First-principles data

Calculations on SnPb₄S₄Se (Cm, No. 8) with GGA-PBEsol yield a bulk modulus of 58 GPa.
Calculations on Bi₂CaSr₄O₂ (P4/mmm, No. 123) with r²SCAN yield a bulk modulus of 47 GPa.
Calculations on AlCo₆Fe₅ (Immm, No. 71) with PET-OMat-S (machine-learned potential) yield a bulk modulus of 182 GPa.
With GGA-PBEsol, we obtain for YSrSe₂F (P4/nmm, No. 129) a bulk modulus of 58 GPa.
Calculations on Bi3SbTe2 (C2/c) with GGA-PBEsol yield a bulk modulus of 52 GPa.
With GGA-PBEsol, we obtain for Ru₅GeSi₄ (P4/mmm, No. 123) a bulk modulus of 269 GPa.
Calculations on Ni₂CoFe (Pm, No. 6) with EAM (force field) (remark: doubtful: it relaxed to a cell whose proportions differ from the given one's by over 8%) yield a bulk modulus of 162 GPa.
Calculations on MgBaGe (Pnma, No. 62) with PET-OMAD-S (machine-learned potential) yield a bulk modulus of 35 GPa.
With EAM (force field), we obtain for Ag₃Ni₄Co (Cmmm, No. 65) a bulk modulus of 129 GPa.
Calculations on NbZr₂HfN₄ (R3̄m, No. 166) with GGA-PBEsol yield a bulk modulus of 287 GPa.
Calculations on Ga₄IrCo₃ (Pmmm, No. 47) with GGA-PBEsol yield a bulk modulus of 209 GPa.
Calculations on Pt₃RuZr₄Ge₄ (Pm, No. 6) with PET-OMat-S (machine-learned potential) yield a bulk modulus of 165 GPa.
Calculations on AlRbF₂Cl₂ (P4/mmm, No. 123) with r²SCAN yield a bulk modulus of 59 GPa.
With MACE-MPA-0 (machine-learned potential), we obtain for Ni₂VTiSi₃Ge (C2/m, No. 12) (remark: doubtful: it relaxed to a cell whose proportions differ from the given one's by over 8%) a bulk modulus of 169 GPa.
Calculations on Sn₆Au₃Pd (P2₁/c, No. 14) with MACE-MPA-0 (machine-learned potential) yield a bulk modulus of 57 GPa.
Calculations on AlAg₄Au₅ (P4/mmm, No. 123) with GGA-PBEsol yield a bulk modulus of 144 GPa.
With PET-MAD-S 1.6+D3(BJ) (machine-learned potential), we obtain for ScIn2AlGaN5 (Cm) a bulk modulus of 162 GPa.
Calculations on GaInHf₆N (P3m1, No. 156) with PET-OMAD-S (machine-learned potential) yield a bulk modulus of 120 GPa.
With GGA-PBEsol, we obtain for BiSb₃Se₆ (P2₁/m, No. 11) a bulk modulus of 34 GPa.
With GGA-PBEsol, we obtain for Pt₇MnGe₂ (I4/mmm, No. 139) a bulk modulus of 216 GPa.
With PET-OMat-S (machine-learned potential), we obtain for Ti3Ru3Ni2Al2 (Amm2) a bulk modulus of 185 GPa.
Calculations on NaCl-type tin telluride with r²SCAN yield a bulk modulus of 44 GPa. Experimentally, it has a bulk modulus of 43.5 GPa (cubic, 300 K).
Calculations on AlMg₂NaSe₄ (I4̄2m, No. 121) with GGA-PBEsol yield a bulk modulus of 39 GPa.
Calculations on SnSr₃Ba₃GeO₂ (R3̄m, No. 166) with r²SCAN yield a bulk modulus of 45 GPa.